Computed values

rVV10 run on C31H19N3 (Cc), -1.5% biaxial strain in the (001) plane, other dimensions held finished: avg. NN distance rNN = 1.168 angstrom, shortest N–neighbor distance in the first coordination shell = 1.165 angstrom, distance from N to its farthest first-shell neighbor = 1.419 angstrom
HSE run on GaBPAs (R3m), +2.4% biaxial strain in the (0001) plane, other dimensions held finished: avg. NN distance rNN = 2.118 angstrom, shortest P–neighbor distance in the first coordination shell = 1.963 angstrom, distance from P to its farthest first-shell neighbor = 1.963 angstrom
r²SCAN run on CoRhSr₂Si₂ (P4̄m2), +3.6% biaxial strain in the (001) plane, other dimensions held finished: avg. NN distance rNN = 2.667 angstrom, shortest Sr–neighbor distance in the first coordination shell = 3.286 angstrom, distance from Sr to its farthest first-shell neighbor = 3.358 angstrom
r²SCAN run on α-titanium aluminum carbide 312, +1.5% shear strain between [1-100] and [0001] finished: avg. NN distance rNN = 2.221 angstrom, shortest Al–neighbor distance in the first coordination shell = 2.865 angstrom, distance from Al to its farthest first-shell neighbor = 3.069 angstrom
r²SCAN+rVV10 run on ReWZr₂S₈ (Pmm2), +1.5% shear strain between [100] and [001] finished: avg. NN distance rNN = 2.433 angstrom, shortest Re–neighbor distance in the first coordination shell = 2.405 angstrom, distance from Re to its farthest first-shell neighbor = 2.412 angstrom
GGA-PBEsol run on WCrNi6 (Pmm2), +2% uniaxial strain along [010], other dimensions held finished: avg. NN distance rNN = 2.478 angstrom, shortest Cr–neighbor distance in the first coordination shell = 2.475 angstrom, distance from Cr to its farthest first-shell neighbor = 2.524 angstrom
r²SCAN run on YRuF₆ (R3̄m), on the lattice of RuAuF6 finished: avg. NN distance rNN = 2.085 angstrom, average of the 12 shortest interatomic distances from the Y site = 2.671 angstrom
r²SCAN run on Pt₃SnTe₈ (P2/m), -4.5% biaxial strain in the (010) plane, other dimensions held finished: avg. NN distance rNN = 2.690 angstrom, shortest Sn–neighbor distance in the first coordination shell = 2.831 angstrom, distance from Sn to its farthest first-shell neighbor = 2.910 angstrom
r²SCAN run on Zn₂Mg₂HgSeTe₄ (Cm), +2% biaxial strain in the (010) plane, other dimensions held finished: avg. NN distance rNN = 2.690 angstrom, shortest Mg–neighbor distance in the first coordination shell = 2.592 angstrom, distance from Mg to its farthest first-shell neighbor = 2.837 angstrom
GGA-PBEsol run on CrAs2 (Pnnm), spins up-down-up-down finished: avg. NN distance rNN = 2.444 angstrom
r²SCAN run on Cd₂Sn₆TeSe₇ (I4/mmm), on the lattice of Sn6Ge2TeSe7 finished: avg. NN distance rNN = 2.930 angstrom, average of the 6 shortest interatomic distances from the Cd site = 2.963 angstrom
GGA-PBEsol run on Gd2AgZn (P4/mmm), +2% biaxial strain in the (001) plane, other dimensions held finished: avg. NN distance rNN = 3.120 angstrom, shortest Zn–neighbor distance in the first coordination shell = 3.106 angstrom, distance from Zn to its farthest first-shell neighbor = 3.106 angstrom
r²SCAN run on tantalum carbide (P6̄2m), on the lattice of TaN finished: avg. NN distance rNN = 2.125 angstrom, average of the 5 shortest interatomic distances from the C site = 2.143 angstrom
HSE run on Ga₄CdSb₄Se (R3m), +1.6% biaxial strain in the (0001) plane, other dimensions held finished: avg. NN distance rNN = 2.643 angstrom, shortest Ga–neighbor distance in the first coordination shell = 2.459 angstrom, distance from Ga to its farthest first-shell neighbor = 2.687 angstrom
GGA-PBEsol run on InNi₄U (F4̄3m), +1.5% uniaxial strain along [110], other dimensions held finished: avg. NN distance rNN = 2.579 angstrom, shortest U–neighbor distance in the first coordination shell = 2.859 angstrom, distance from U to its farthest first-shell neighbor = 3.016 angstrom
r²SCAN run on FeB-type TiSi (Pnma), +6.75% shear strain between [001] and [010] finished: avg. NN distance rNN = 2.432 angstrom, shortest Ti–neighbor distance in the first coordination shell = 2.528 angstrom, distance from Ti to its farthest first-shell neighbor = 2.753 angstrom